## In2V2O3S3 (C2, monoclinic)
DFT (PBE) results
shortest O–neighbor distance in the first coordination shell: 1.891 Å
longest O bond length in the first coordination shell: 2.144 Å

## InAlPAs (P3m1), -1.6% biaxial strain in the (0001) plane
GFN1-xTB (tight binding) results
energy relative to the unstrained structure: 4.681 meV per atom
average in-plane normal stress (+ tensile, − compressive): -2.049 GPa

## vanadium(IV) sulfide, atomically thin sheet, using the VSe2 cell parameters
DFT (PBEsol) results
electron work function: 5.63 eV

## CuIn (P3m1, trigonal)
DFT (PBE) results
density of states within about 0.2 eV of the Fermi energy: 0.366 states/eV per atom
Fermi-surface average of vF: 8.861 10⁵ m/s

## Hf2ZrS2Se4, sheet
HSE06@PBE results
E_vac − E_CBM: 4.67 eV

## ZrTiVN3 (P3m1, trigonal)
DFT (PBE) results
volume per atom: 10.1 Å³/atom

## HgCr2S4 (Fd-3m), -1% uniaxial strain along [110]
PET-OMat-S (machine-learned potential) results
energy relative to the unstrained structure: 0.481 meV per atom
stress along the uniaxial loading direction (positive for tension): -0.891 GPa

## germanium(IV) sulfide-II
DFT-LDA results
Hill shear modulus: 18.16 GPa
E_Hill: 44.85 GPa
elastic modulus C11: 51.21 GPa
elastic modulus C12: 1.12 GPa
elastic modulus C13: 33.25 GPa
experimental value: GeS2 (amorphous): shear modulus = 8.9 GPa, Young's modulus = 20 GPa

## ZrNBr, sheet, +2% biaxial strain in its plane
TPSS results
calculated energy band gap: 1.71 eV

## BaCaTi2O6 (Cmcm, orthorhombic)
rigid-ion Morse (force field) results
remark: doubtful; without LO-TO splitting
highest phonon wavenumber at q = 0 (without LO–TO splitting): 854 cm⁻¹

## IrRhCu6 (P-6m2, hexagonal)
PET-OMAD-S (machine-learned potential) results
elastic modulus C44: 40.66 GPa
Hill-averaged Poisson ratio: 0.387
aggregate compressional wave velocity VP: 4.660 km s⁻¹
polycrystalline shear wave velocity: 2.001 km s⁻¹
Debye temperature from elastic constants: 293.8 K

## Hg3S2Se (P3m1, trigonal), pressurized to 3 GPa
PET-OMat-S (machine-learned potential) results
elastic modulus C44: 12.77 GPa
Hill-averaged Poisson ratio: 0.382
aggregate compressional wave velocity VP: 3.239 km s⁻¹
polycrystalline shear wave velocity: 1.414 km s⁻¹
Debye temperature from elastic constants: 159.1 K

## AlGa3P4 (P-43m, cubic), biaxially strained by -2.4% in the (001) plane
DFT (PBEsol) results
remark: doubtful
one-third of the trace of the high-frequency dielectric tensor: 9.948
directionally averaged long-wavelength refractive index: 3.154

## InGaAs2 (P-4m2, tetragonal), using the InGaP2 cell parameters
PBE+D3(BJ) results
directionally averaged hole effective mass (harmonic mean): 0.089 m_e

## Nb3WO8 (Cmmm, orthorhombic)
PET-OMat-S (machine-learned potential) results
remark: without LO-TO splitting
highest phonon wavenumber at q = 0 (without LO–TO splitting): 690 cm⁻¹

## Sr2ZrTiO6 (Amm2), started as Amm2
MACE-MPA-0 (machine-learned potential) results
bulk elastic modulus: 123 GPa

## Mo2GeSi3 (Aem2, orthorhombic)
DFT (PBE) results
density of states within about 0.4 eV of the Fermi energy: 0.153 states/eV per atom

## Sn3GeTe3Se (R3m, rhombohedral), biaxially strained by -3% in the (0001) plane
DFT (PBEsol) results
a: 8.396 Å
c: 11.32 Å
ρ: 6.417 g/cm³
average nearest-neighbor distance: 2.814 Å
shortest Sn–neighbor distance in the first coordination shell: 2.807 Å
longest Sn bond length in the first coordination shell: 3.358 Å

## In3GaSe4 (P3m1, trigonal), biaxially strained by -2% in the (0001) plane
PBE+D3(BJ) results
remark: without LO-TO splitting
highest phonon wavenumber at q = 0 (without LO–TO splitting): 265 cm⁻¹

## MoCoNi (I4mm)
DFT (PBEsol) results
remark: doubtful: it includes the strain energy of another functional's geometry
ΔHf: 0.06 eV atom⁻¹

## rhenium nitride tetrachloride (I4, tetragonal), +1.6% strain applied along the [001] axis
r2SCAN+rVV10 results
volume per atom: 22.6 Å³/atom

## BST 50/50 (P4mm, tetragonal), biaxially strained by +2% in the (110) plane
DFT (PBEsol) results
energy relative to the unstrained structure: 8.138 meV per atom
average in-plane normal stress (+ tensile, − compressive): 5.234 GPa

## VNbTe4, atomically thin sheet
MACE-MPA-0 (machine-learned potential) results
ΔHf: -0.37 eV atom⁻¹

## rock-salt ZrN (Fm-3m), -2.4% uniaxial strain along [110]
optB88-vdW results
remark: without LO-TO splitting
highest phonon wavenumber at q = 0 (without LO–TO splitting): 501 cm⁻¹